bare Rh(111), surface Rh atom (bonded to 9 Rh, and to C and Ru of the adsorbate; 0.2 Å above the adsorbate-free surface's top heavy atom) beside intact adsorbed Ru(EtCp)2, coverage 1.01 per nm² by RPBE ΔSCF on r2SCAN+rVV10 geometries (remark: its lab check passed, but had no case like this; partly dissociated, with a bond stretched by over 18%) → Rh 3d5/2 binding energy (referenced to the Fermi level, calibrated to one measured line) 307.18 eV, Rh 3d5/2 relative binding energy (substrate line set to zero) -0.04 eV